Calculated properties

DFT-LDA predicts that ordered MgS0.2Se0.8 (Immm) has a computed minimum direct energy gap of 1.663 eV.

SCAN gives Al2SnO5 (Pnnm) a computed minimum direct energy gap of 3.201 eV.

mBJ predicts that CsAgCdSe2 (I-4m2) has a computed minimum direct energy gap of 1.787 eV.

HSE06 hybrid DFT gives PbS3 (P2_1/m) (under 1.5 GPa pressure) (remark: doubtful) a computed minimum direct energy gap of 0.447 eV.

r2SCAN meta-GGA predicts that ordered Cs0.4Na0.2Li0.4Br (P1) (+3% uniaxial deformation along [100], cell otherwise fixed) has a computed minimum direct energy gap of 4.884 eV.

HSE06 hybrid DFT gives Cd2Be3O5 (I-4m2) a computed minimum direct energy gap of 2.822 eV.

MS0 gives Li2RaSiSe4 (I-42m) (on the lattice of Li2RaGeSe4) a computed minimum direct energy gap of 2.770 eV.

HSE06+D3 predicts that BPH5Br (Cmc2_1) has a computed minimum direct energy gap of 6.193 eV, a hole conductivity effective mass (directional harmonic mean) of 2.897 mₑ and a median optical transition energy of 10.30 eV.

GW (G₀W₀@PBE) gives ordered Ga2Si1.5Ge0.5O7 (R-3m) a computed minimum direct energy gap of 4.175 eV and a median optical transition energy of 12.36 eV.

QSGW predicts that ScOCl (Pmmn) has a computed minimum direct energy gap of 8.294 eV.

DFT (PBEsol) gives TlPbI3 (Cmcm) (+3.6% biaxial strain in the (001) plane, other dimensions held) a computed minimum direct energy gap of 1.976 eV. As measured, unstrained TlPbI3 (Cmcm) has a band gap of 2.3 eV.

AM05 predicts that B4P3As (I-42m) has a computed minimum direct energy gap of 1.272 eV.

optPBE-vdW predicts that KNbS3 (Amm2) (-3.6% uniaxial strain along [001], other dimensions held) (remark: doubtful: it relaxed to a cell whose proportions differ from the given one's by over 8%) has a computed minimum direct energy gap of 1.159 eV.

evGW0@PBEsol gives Ge2H12B2N2 (P21/c) (at 1 GPa) a computed minimum direct energy gap of 5.969 eV.

HISS predicts that C10H6B2F4N4 (C2/m) has a computed minimum direct energy gap of 5.382 eV.

DFT (PBEsol) gives Y2TaNbO8 (P2) (on the lattice of In2TaNbO8) a computed minimum direct energy gap of 3.793 eV.

HSE06+D3 predicts that AlIn3Br12 (C2) (+2.4% biaxial strain in the (100) plane, other dimensions held) has a computed minimum direct energy gap of 3.855 eV, a strain energy per atom of 6.408 meV per atom and an average in-plane normal stress (+ tensile, − compressive) of 1.203 GPa.

r2SCAN meta-GGA gives RbAuSe (Cmcm) (+1% biaxial strain in the (001) plane) a computed minimum direct energy gap of 2.394 eV.

revM06 gives ordered Zr0.75Ti0.25O2 (I-42m) (biaxially strained by -0.8% in the (001) plane) a computed minimum direct energy gap of 7.512 eV.

HSE06 hybrid DFT gives CoPSe (P2_13) (constrained to the CoPS lattice) a computed minimum direct energy gap of 2.100 eV.

ωB97X predicts that TiSnPtS6 (P3m1) (biaxially strained by +1.6% in the (0001) plane) has a computed minimum direct energy gap of 5.282 eV.

HSE06+D3 predicts that C4H6N2S3 (P2_1/c) has a computed minimum direct energy gap of 3.782 eV.

HSE06 hybrid DFT gives Sr3ZrTi2O9 (P-3m1) a computed minimum direct energy gap of 3.984 eV and a hole conductivity effective mass (directional harmonic mean) of 1.137 mₑ.

GW (G₀W₀@r²SCAN) gives ordered ZnSn0.5Si0.5WO6 (P-3) a computed minimum direct energy gap of 4.050 eV.

HSE06+D3 predicts that CH5NSe2 (Pc) (under 4 GPa pressure) has a computed minimum direct energy gap of 1.675 eV.

HSE06 hybrid DFT predicts that TiSnSe4O12 (P-1) has a computed minimum direct energy gap of 4.345 eV.

HSE06 hybrid DFT predicts that ordered AgCd0.5Zn1.5GaS4 (P1) (under 8 GPa pressure) has a computed minimum direct energy gap of 3.017 eV.

DD-r²SCANH gives Ba3WO6 (Fm-3m) a computed minimum direct energy gap of 4.919 eV.

r2SCAN meta-GGA gives CdGe2O5 (P-1) a computed minimum direct energy gap of 2.483 eV.

HSE06 hybrid DFT gives Pb2Hf2ZrO8 (C2/m) a computed minimum direct energy gap of 4.778 eV.

DFT (PBEsol) predicts that Ba2BiSbO6 (C2/m) has a computed minimum direct energy gap of 2.669 eV.

DD-r²SCANH predicts that C4H12F4O2Se2Sn2 (P-1) has a computed minimum direct energy gap of 6.862 eV.